K7CN2 (space group C2/m)
functional: PBEsol
formation energy: -0.22 eV atom⁻¹

C15 LaMg2 (111)
functional: r²SCAN
γ_surf: 0.90 J/m2

Cs2CuVTe3S (space group P-1)
functional: r²SCAN
maximum directional lattice thermal conductivity at 300 K from the Boltzmann transport equation with r2SCAN: 0.40 W m⁻¹ K⁻¹

RbRhTe2 (space group P63/mmc)
functional: HSE06
calculated Eg: 1.02 eV

Zn4Si8O17(BO3)2 (space group P1)
functional: HSE06
calculated Eg: 5.78 eV

MgAs2O6 (space group P-31m)
functional: GLLB-SC
calculated GLLB-SC direct–fundamental gap difference: 0.10 eV

Mg6Ti3C2O7 (space group P-3m1)
functional: r²SCAN
total magnetic moment per atom: 0.00 μ_B/atom

PtHg4 (space group Im-3m)
functional: r²SCAN
spin polarization of the current (negative for minority spin): 0.00 %
min. plasma freq. over all directions: 3.33 eV
largest principal plasma frequency: 3.33 eV
product of bulk resistivity and electron mean free path: 33.3 10⁻¹⁶ Ω m²
resistivity × electron MFP, best axis: 33.3 10⁻¹⁶ Ω m²
ρ0λ along the worst transport axis: 33.3 10⁻¹⁶ Ω m²

Cu3Mo2O9 (space group P-1)
functional: r²SCAN+U
formation energy: -1.45 eV atom⁻¹

BeFeSiO4 (space group R3)
functional: r²SCAN+U
formation energy: -2.63 eV atom⁻¹

FeCoPt (102) (space group I4mm)
functional: r²SCAN
γ_surf: 2.16 J/m2

InGeSe3 (space group P-31m)
functional: r²SCAN+rVV10
total magnetic moment per atom: 0.00 μ_B/atom

InTiGePSe6 (space group R3)
functional: optB88-vdW
total magnetic moment per atom: 0.00 μ_B/atom

NaSn3OsF3 (space group R3m)
functional: r²SCAN
crystal density: 7.40 g/cm3
signed distance to the hull of all other phases (positive above): 108 meV atom⁻¹
cohesive energy of the solid: 4.23 eV atom⁻¹

BaLaY3Si3O13 (0001) (space group P-3)
functional: r²SCAN
ionisation energy: 5.16 eV

YTiSbO6 (space group P312)
functional: HSE06
calculated Eg: 4.64 eV